DFT results

ThGeO$_{4}$ (I4$_{1}$/a, no. 88) by r²SCAN shifted to the HSE06 gap => onset of direct absorption at 1 per μm 6.14 eV, calculated onset above band gap 0.06 eV, onset of direct absorption at 10 per μm 6.62 eV, direct absorption at 589 nm 0.00 per μm, efficiency of an ideal solar cell 0.5 μm thick by direct absorption 0.0 %
KMnCO$_{7}$P (P2$_{1}$, no. 4) by r²SCAN+U shifted to the HSE06 gap => onset of direct absorption at 1 per μm 3.68 eV, calculated onset above band gap 0.20 eV, onset of direct absorption at 10 per μm 3.75 eV, direct absorption at 589 nm 0.00 per μm, efficiency of an ideal solar cell 0.5 μm thick by direct absorption 0.8 %
BaP$_{2}$F$_{12}$ (P$\bar{4}$m2, no. 115) by r²SCAN+rVV10 shifted to the HSE06 gap => onset of direct absorption at 1 per μm 10.96 eV, calculated onset above band gap 0.86 eV, onset of direct absorption at 10 per μm 11.31 eV, direct absorption at 589 nm 0.00 per μm, efficiency of an ideal solar cell 0.5 μm thick by direct absorption 0.0 %
C$_{15}$H$_{22}$O (P2$_{1}$, no. 4) by r²SCAN+rVV10 shifted to the HSE06 gap => onset of direct absorption at 1 per μm 4.75 eV, calculated onset above band gap 0.09 eV, onset of direct absorption at 10 per μm 5.27 eV, direct absorption at 589 nm 0.00 per μm, efficiency of an ideal solar cell 0.5 μm thick by direct absorption 0.0 %
CsLaSiSe4 (P21, no. 4) by r²SCAN+rVV10 shifted to the HSE06 gap => onset of direct absorption at 1 per μm 3.36 eV, calculated onset above band gap 0.22 eV, onset of direct absorption at 10 per μm 3.61 eV, direct absorption at 589 nm 0.00 per μm, efficiency of an ideal solar cell 0.5 μm thick by direct absorption 1.9 %
SrSn$_{4}$P$_{6}$O$_{24}$ (R$\bar{3}$, no. 148) by r²SCAN shifted to the HSE06 gap => onset of direct absorption at 1 per μm 6.59 eV, calculated onset above band gap 0.79 eV, onset of direct absorption at 10 per μm 7.11 eV, direct absorption at 589 nm 0.00 per μm, efficiency of an ideal solar cell 0.5 μm thick by direct absorption 0.0 %
SrSF (Cmce, no. 64) by r²SCAN shifted to the HSE06 gap => onset of direct absorption at 1 per μm 3.56 eV, calculated onset above band gap 0.84 eV, onset of direct absorption at 10 per μm 5.68 eV, direct absorption at 589 nm 0.00 per μm, efficiency of an ideal solar cell 0.5 μm thick by direct absorption 0.9 %
Tl3AgBe2F8 (P-3m1) by r²SCAN shifted to the HSE06 gap => onset of direct absorption at 1 per μm 5.27 eV, calculated onset above band gap 0.29 eV, onset of direct absorption at 10 per μm 5.56 eV, direct absorption at 589 nm 0.00 per μm, efficiency of an ideal solar cell 0.5 μm thick by direct absorption 0.0 %
CaBeSiO4 (Cm) by r²SCAN shifted to the HSE06 gap => onset of direct absorption at 1 per μm 7.21 eV, calculated onset above band gap 1.14 eV, onset of direct absorption at 10 per μm 7.78 eV, direct absorption at 589 nm 0.00 per μm, efficiency of an ideal solar cell 0.5 μm thick by direct absorption 0.0 %
MnLiFrS$_{2}$ (I$\bar{4}$m2, no. 119) by r²SCAN+rVV10 shifted to the HSE06 gap => onset of direct absorption at 1 per μm 3.79 eV, calculated onset above band gap 0.33 eV, onset of direct absorption at 10 per μm 4.15 eV, direct absorption at 589 nm 0.00 per μm, efficiency of an ideal solar cell 0.5 μm thick by direct absorption 0.3 %
ZrPbF$_{6}$ (Cmme, no. 67) by r²SCAN shifted to the HSE06 gap with spin–orbit coupling => onset of direct absorption at 1 per μm 6.19 eV, calculated onset above band gap 0.21 eV, onset of direct absorption at 10 per μm 6.39 eV, direct absorption at 589 nm 0.00 per μm, efficiency of an ideal solar cell 0.5 μm thick by direct absorption 0.0 %
InRbCs$_{2}$O$_{3}$ (C2/m, no. 12) by r²SCAN+rVV10 shifted to the HSE06 gap => onset of direct absorption at 1 per μm 3.85 eV, calculated onset above band gap 0.28 eV, onset of direct absorption at 10 per μm 4.41 eV, direct absorption at 589 nm 0.00 per μm, efficiency of an ideal solar cell 0.5 μm thick by direct absorption 0.2 %